bare W(110), surface W atom (bonded to 10 W, and to Cl and Ti of the adsorbate; level with the adsorbate-free surface's top heavy atom; one of 4 alike) beside intact adsorbed TiCl4, coverage 0.88 per nm² | RPBE ΔSCF on r²SCAN+rVV10 geometries (remark: its lab check passed, but had no case like this; at best metastable, as a reacted form is lower) | W 4f7/2 BE (vs. E<sub>F</sub>, one-point calibration to experiment) 31.22 eV | W 4f7/2 relative binding energy (substrate line set to zero) -0.17 eV